Calculated properties

| Formula | Space group | Functional | Result | lab value |
|---|---|---|---|---|
| Ti4N5 | I4/m, no. 87 | r²SCAN | density 4.743 g/cm³; mean distance to the closest neighbouring atom 2.037 angstrom; lattice constant a 6.661 angstrom; unit-cell parameter c 4.127 angstrom; mean first-shell distance ⟨R⟩ for the N site 2.077 angstrom | - |
| Ra3Sr3SO5 | Cm | r²SCAN | density 6.490 g/cm³; mean distance to the closest neighbouring atom 2.578 angstrom; lattice constant a 6.997 angstrom; length of lattice vector b 11.85 angstrom; unit-cell parameter c 6.903 angstrom; lattice parameter β (conventional cell) 109.7 degrees | - |
| Ag4SiGeS6 | Cm | r²SCAN | density 4.623 g/cm³; mean distance to the closest neighbouring atom 2.284 angstrom; lattice constant a 7.107 angstrom; length of lattice vector b 11.62 angstrom; unit-cell parameter c 7.110 angstrom; lattice parameter β (conventional cell) 117.5 degrees | - |
| MgZn2SeTe2 | P3m1 | r²SCAN | density 4.806 g/cm³; mean distance to the closest neighbouring atom 2.579 angstrom; lattice constant a 4.286 angstrom; unit-cell parameter c 10.63 angstrom; mean Mg-site bond distance (CN = 4) 2.736 angstrom | - |
| Sb3GaN2As2 | Amm2, no. 38 | r²SCAN | density 6.354 g/cm³; mean distance to the closest neighbouring atom 2.272 angstrom; lattice constant a 3.591 angstrom; length of lattice vector b 9.916 angstrom; unit-cell parameter c 8.996 angstrom; mean Sb-site bond distance (CN = 2) 2.393 angstrom | - |
| Hg7Se2Te5 | R3m, no. 160 | r²SCAN | density 7.727 g/cm³; mean distance to the closest neighbouring atom 2.772 angstrom; lattice constant a 4.574 angstrom; unit-cell parameter c 78.29 angstrom; mean Hg-site bond distance (CN = 4) 2.801 angstrom | - |
| Ga5As4Sb | Imm2, no. 44 | r²SCAN | density 5.353 g/cm³; mean distance to the closest neighbouring atom 2.471 angstrom; lattice constant a 4.078 angstrom; length of lattice vector b 20.37 angstrom; unit-cell parameter c 5.751 angstrom; mean Ga-site bond distance (CN = 4) 2.496 angstrom | - |
| Ti4Pt4Sn3Si | Amm2, no. 38 | r²SCAN | density 9.869 g/cm³; mean distance to the closest neighbouring atom 2.592 angstrom; lattice constant a 4.310 angstrom; length of lattice vector b 8.656 angstrom; unit-cell parameter c 12.23 angstrom; mean Sn-site bond distance (CN = 4) 2.680 angstrom | - |
| SiGe | Iba2 | r²SCAN | density 4.268 g/cm³; mean distance to the closest neighbouring atom 2.368 angstrom; lattice constant a 6.789 angstrom; length of lattice vector b 6.797 angstrom; unit-cell parameter c 6.794 angstrom; mean separation ⟨d⟩ between silicon and its 4 closest neighbors 2.414 angstrom | - |
| IrB2 | Pmmn, no. 59 | r²SCAN | density 12.43 g/cm³; mean distance to the closest neighbouring atom 1.921 angstrom; lattice constant a 3.146 angstrom; length of lattice vector b 4.522 angstrom; unit-cell parameter c 4.015 angstrom; mean Ir-site bond distance (CN = 8) 2.203 angstrom | - |
| BSi2Bi | I-42d, no. 122 | r²SCAN | density 5.890 g/cm³; mean distance to the closest neighbouring atom 2.215 angstrom; lattice constant a 5.451 angstrom; unit-cell parameter c 10.47 angstrom; mean Bi-site bond distance (CN = 4) 2.687 angstrom | - |
| V2B | I4/mcm, no. 140 | r²SCAN | density 5.996 g/cm³; mean distance to the closest neighbouring atom 2.249 angstrom; lattice constant a 5.326 angstrom; unit-cell parameter c 4.400 angstrom; mean separation ⟨d⟩ between vanadium and its 15 closest neighbors 2.612 angstrom | - |
| BaAu2Bi2 | P21/m | PBEsol | density 11.26 g/cm³; mean distance to the closest neighbouring atom 2.943 angstrom; lattice constant a 5.070 angstrom; length of lattice vector b 4.843 angstrom; unit-cell parameter c 11.40 angstrom; lattice parameter β (conventional cell) 91.67 degrees | - |
| Fe3Zn | P-6m2, no. 187 | r²SCAN | density 9.079 g/cm³; mean distance to the closest neighbouring atom 2.374 angstrom; lattice constant a 2.480 angstrom; unit-cell parameter c 7.999 angstrom; mean Fe-site bond distance (CN = 12) 2.450 angstrom | - |
| SrSnSeO6 | P312, no. 149 | r²SCAN | density 5.137 g/cm³; mean distance to the closest neighbouring atom 1.921 angstrom; lattice constant a 5.155 angstrom; unit-cell parameter c 5.355 angstrom; mean Sr-site bond distance (CN = 6) 2.533 angstrom | - |
| L21 Rh2CuSn | - | r²SCAN | density 11.06 g/cm³; mean distance to the closest neighbouring atom 2.665 angstrom; lattice constant a 6.154 angstrom; mean Sn-site bond distance (CN = 8) 2.665 angstrom | a = 6.146 Å (Heusler) |